Computed values

According to PBE+D3(BJ), ordered In₀.₂₅Ga₀.₇₅S [P3m1, no. 156] has a theoretical smallest direct gap of 1.241 eV.

According to PET-OMAD-S+D3(BJ) (machine-learned potential), PbCsCl₂Br [P4/mmm, no. 123] has a lowest optical phonon at the zone centre (negative if imaginary) of -36.22 cm⁻¹.

According to DFT-PBE, TiPbO₃ [Amm2, no. 38] (on the lattice of PbZrO3) has a theoretical band gap of 2.6 eV.

At the AM05 level, HfTi₄CN₄ [R3m, no. 160] (-2.25% biaxial strain in the (0001) plane) shows a theoretical band gap of 0.0 eV.

At the DFT-PBEsol level, ordered In₀.₅Ga₀.₅P [Pmn2₁, no. 31] (-1% uniaxial strain along [100]) shows a lattice constant a of 3.949 Å, a lattice constant b of 8.021 Å, a lattice constant c of 5.676 Å, a density of 4.553 g/cm³, a mean distance to the nearest neighbour of 2.394 Å and a shortest distance from In to its first shell of neighbours of 2.511 Å.

According to rSCAN, GaBNSb [P3m1] (+5.4% shear strain between [11-20] and [1-100]) has a density of states within about 0.2 eV of the Fermi level of 0.112 states/eV per atom.

At the DFT (r2SCAN) level, Mo₂WSi₆ [C222, no. 21] (+3% biaxial strain in the (010) plane) shows a lattice constant a of 4.723 Å, a lattice constant b of 7.844 Å, a lattice constant c of 6.786 Å, a density of 7.191 g/cm³, a mean distance to the nearest neighbour of 2.601 Å and a shortest distance from Si to its first shell of neighbours of 2.593 Å.

At the DFT-PBEsol level, GeSi₂C₂Sn [P3m1, no. 156] (+2.25% biaxial strain in the (0001) plane, other dimensions held) shows a density of states within about 0.4 eV of the Fermi level of 0.102 states/eV per atom, an energy relative to the unstrained cell of 13.38 meV/atom and a mean in-plane stress, positive in tension of 5.965 GPa.

At the rev-vdW-DF2 level, FeI₂ [P3̄m1, no. 164] shows a net moment of 0.0 μB/atom.

According to DFT-PBE, ordered Mg₀.₆Cd₀.₄O [Immm, no. 71] (on the lattice of Mg3Zn2O5) has a shear modulus (Hill average) of 105.5 GPa and a Young's modulus (Hill average) of 276.0 GPa.

At the MACE-MPA-0 (machine-learned potential) level, Ti3Hf2CrN6 [P-6] shows a volume of 11 Å³/atom.

At the PET-OMat-S (machine-learned potential) level, Fe2GaP [P21] shows a volume of 12 Å³/atom.